First-principles data

Calculations on Sc2PdAl3 in R-3m, #166 with r2SCAN yield a Sc-3d N(EF) per eV per Sc atom of 1.10, a Pd-4d N(EF) per eV per Pd atom of 0.22 and an Al-3p N(EF) per eV per Al atom of 0.27. Calculations on La2Ni4InSi3 in P-4m2, #115 with r2SCAN yield an In quadrupolar coupling constant CQ (absolute value) of 176 MHz and an In NQR frequency ν_NQR (highest line) of 29.3 MHz.